Simulation summary

| Formula | Space group | Method | Result |
|---|---|---|---|
| BaSrCu | #107 | hybrid DFT (HSE06) | elastic stiffness constant C13 6.59 GPa; elastic stiffness constant C33 31.71 GPa; elastic stiffness constant C44 7.91 GPa; Poisson's ratio νH in the Hill approximation 0.255; longitudinal sound speed in the polycrystalline material 2.620 km s⁻¹; polycrystalline shear wave velocity 1.503 km s⁻¹ |
| ordered Cs0.5K1.5S | #115 | DFT (PBEsol) | elastic stiffness constant C13 11.27 GPa; elastic stiffness constant C33 32.81 GPa; elastic stiffness constant C44 5.11 GPa; Poisson's ratio νH in the Hill approximation 0.326; longitudinal sound speed in the polycrystalline material 3.412 km s⁻¹; polycrystalline shear wave velocity 1.735 km s⁻¹ |
| Sb2CrO2Se3 | #139 | DFT (PBEsol) | elastic stiffness constant C13 44.02 GPa; elastic stiffness constant C33 151.7 GPa; elastic stiffness constant C44 26.76 GPa; maximum site-projected spin moment 2.827 μB; Poisson's ratio νH in the Hill approximation 0.310; longitudinal sound speed in the polycrystalline material 4.527 km s⁻¹ |
| Ge4SSeTe2 | #160 | rev-vdW-DF2 | elastic stiffness constant C13 23.68 GPa; elastic stiffness constant C33 40.10 GPa; elastic stiffness constant C44 26.09 GPa; Poisson's ratio νH in the Hill approximation 0.258; longitudinal sound speed in the polycrystalline material 3.551 km s⁻¹; polycrystalline shear wave velocity 2.028 km s⁻¹ |